## missing Si atom close to the SiO2/Si(111) heterointerface, depth 4.7 Å in Si (interface 2), site coordinated by 4 Si
HSE06 results
remark: one site in one model
net spin moment, q = -1: 1 μB
shortest distance between Si atoms on opposite sides of the vacancy, charge state -1: 2.61 Å
maximum on-site spin moment from Hirshfeld partitioning, on Si, charge state -1: 0.24 μB

## regular O atom (as a self-trapping site) near the interface of amorphous HfO2 on amorphous InGaZn4O7, distance to interface 1 = 3.7 Å, in a-HfO2, Hf coordination number 2
HSE06 results
remark: one site in one model
net spin moment, q = +2: 0.00 μB

## interstitial O near the interface of SiO2 on the polar faces of 4H-SiC, 2.0 Å into the amorphous SiO2 from interface 2, the C face, (000-1), of 4H-SiC against SiO2, bonded to 1 O + 1 Si at charge 0, bonded to 2 Si at charge -2
HSE06 results
remark: one site in one model; its rebonding leaves an atom further out short of a bond; its depth differs with its charge
net spin moment, q = -1: 1 μB
O–Si bond length, the shortest bond of the O atom, in charge state -1: 1.560 Å
intrinsic atomic orbital (IAO) partial charge of O in charge state -1: -0.93 e
maximum on-site spin moment from Hirshfeld partitioning, on C, charge state -1: 0.59 μB

## interstitial Al inside the layer in free-standing monolayer 2H-MoSe2
HSE06 results
remark: the same atoms are lower as another defect; the spin is unsure; such sites, shapes and spins missed their lab check
M_tot (spin only, q = +1): 2 μB

## lone Br atom on free-standing monolayer h-BN with a four-atom defect hole consisting of one B site and its three neighbouring sites, at the penetration transition state
rev-vdW-DF2 on r²SCAN+rVV10 geometries results
remark: bonds of the sheet break open
net spin moment: 1 μB

## an N dangling bond (backed by three Ga) with added F near the interface of Si3N4 on the polar faces of GaN, 1.1 Å into the GaN from interface 2, the N face, (000-1), of GaN against Si3N4
HSE06 results
remark: one site in one model; the passivant doesn't stay bonded at the defect; the defect moves or rebonds away from this site
net spin moment, q = -2: 0.00 μB
F–Si bond length, the shortest bond of the F atom, in charge state -2: 1.663 Å
intrinsic atomic orbital (IAO) partial charge of F in charge state -2: -0.52 e

## In vacancy with 3 added H atoms near the amorphous HfO2/amorphous In2O3 interface, depth in a-In2O3 = 3.0 Å, relative to interface 1
HSE06 results
remark: one site in one model
net spin moment, q = 0: 0.00 μB

## an O vacancy near the interface of amorphous Y2O3 on amorphous SiO2, 1.3 Å into the amorphous Y2O3 from interface 1, at a site bonded to 4 Y
HSE06 results
remark: one site in one model
net spin moment, q = +2: 0.00 μB
shortest distance between Y atoms on opposite sides of the vacancy, charge state +2: 3.76 Å